With r²SCAN+rVV10, we obtain for Rb2AgBi (space group Cmcm) a bulk over shear modulus of 2.41, a longitudinal sound speed of 2.24 km/s, a transverse sound speed of 1.16 km/s, a mean sound speed of 1.30 km/s, a Debye temperature of 115 K and a minimum lattice thermal conductivity of 0.22 W/(m K).
Calculations on monoclinic Cr3In2O8 (space group C2/m, No. 12) with r²SCAN+U yield a bulk over shear modulus of 2.79, a longitudinal sound speed of 6.82 km/s, a transverse sound speed of 3.36 km/s, a mean sound speed of 3.77 km/s, a Debye temperature of 502 K and a minimum lattice thermal conductivity of 1.5 W/(m K).
With DFT (r2SCAN), we obtain for RhPtGa4 (space group P4/mmm) (remark: metallic, and in good metals electrons carry most of the heat) a bulk over shear modulus of 5.84, a longitudinal sound speed of 4.20 km/s, a transverse sound speed of 1.57 km/s, a mean sound speed of 1.78 km/s, a Debye temperature of 206 K and a minimum lattice thermal conductivity of 0.62 W/(m K).
Calculations on orthorhombic TiP2Se6 (space group Fdd2, No. 43) with r²SCAN+rVV10 yield a bulk over shear modulus of 2.22, a longitudinal sound speed of 2.33 km/s, a transverse sound speed of 1.24 km/s, a mean sound speed of 1.38 km/s, a Debye temperature of 136 K and a minimum lattice thermal conductivity of 0.29 W/(m K).